Computed values

Q: What does r2SCAN ΔSCF on r2SCAN+rVV10 geometries give for a C atom (bonded to 2 H, O and C; one of 4 alike) of intact adsorbed Ti(OEt)4 on α-cristobalite SiO2(101) slab with single (Q3) silanols at a coverage of 4.9 nm⁻² (coverage 0.61 per nm²) (remark: not checked against measurements)?
A: The core-level C 1s binding-energy shift (relative to C bonded to 2 H, O and C in gaseous Ti(OEt)4) is -0.38 eV and the initial-state part of the C 1s shift (relative to C bonded to 2 H, O and C in gaseous Ti(OEt)4) is 0.35 eV.

Q: What does r2SCAN ΔSCF on r2SCAN+rVV10 geometries give for a C atom (bonded to H, N and C; one of 2 alike) of intact adsorbed pyridine on hydroxylated monoclinic HfO2(001), with 7.6 bridging OH per nm² (coverage 0.95 per nm²) (remark: not checked against measurements)?
A: The C 1s core-level shift relative to C bound to H, N and C in pyridine vapour is -0.25 eV, the initial-state part of the C 1s shift (relative to C bonded to H, N and C in gaseous pyridine) is 1.00 eV and the final-state (screening) part of the C 1s shift (relative to C bonded to H, N and C in gaseous pyridine) is -1.25 eV.